Calculated properties

Crystal, Space group, Method, Remark, Result
Ge3Ru2Sc3, "Cmcm, #63", r2SCAN, -, DOS at EF 0.37 per eV per atom
AgCl5Tc, "P-1, #2", r2SCAN+rVV10, -, energy above the convex hull 53 meV per atom; crystal binding energy relative to isolated atoms 3.24 eV per atom; ρ 3.54 g/cm³
CrMn2, "P-3m1, #164", r2SCAN, -, heat of formation 0.03 eV per atom
C10H8N2O4Zn, "P-1, #2", r2SCAN+rVV10, -, hole effective mass along a direction 22° from [110] 4.7 mₑ; hole effective mass along a direction 5° from [1−10] 9.8 mₑ; effective hole mass along a direction tilted 5° from the normal to the a–b plane 19 mₑ
Mg2NiIr3Ge4, P-4m2, r2SCAN, "metallic, and in good metals electrons carry most of the heat", K/G 4.16; speed of sound (longitudinal) 4.44 km/s; transverse sound velocity 1.90 km/s; average speed of sound 2.14 km/s; characteristic Debye temperature Θ 251 K; minimum lattice thermal conductivity 0.71 W/m·K
Ho3NSe3, "C2/c, #15", r2SCAN, -, average atomic basin volume of holmium from Bader analysis 15.7 Å^3; average atomic basin volume of nitrogen from Bader analysis 18.7 Å^3; average atomic basin volume of selenium from Bader analysis 33.7 Å^3
AsPPd2Sr, "I4/mmm, #139", r2SCAN, -, atomic volume 19.2 A^3/atom
C17H9Cl2NO3Pb, "P-1, #2", r2SCAN+rVV10 shifted to the HSE06 gap, -, long-wavelength limit of the optical refractive index n∞ 2.08; ε_inf 4.32; index of refraction at 589 nm 2.41; birefringence in the long-wavelength limit 0.611; birefringence Δn at 589 nm 1.121; direct absorption onset at α = 1 μm⁻¹ 2.28 eV